amorphous InGaZnO4 of low density (5.53 g/cm³), In atom (bonded to 5 O; 3.81 Å from the defect) at interstitial H (charge -1; as H on metal; nearest metals In at 2.0 Å, In at 2.0 Å, Zn at 2.4 Å, Zn at 2.9 Å and In at 3.1 Å) by LAK on r²SCAN geometries (remark: such values missed their lab check, which had only other elements; a learned potential made the glass; usually not the lowest form at this charge) → ¹¹⁵In NMR quadrupolar coupling parameter C_Q 193 MHz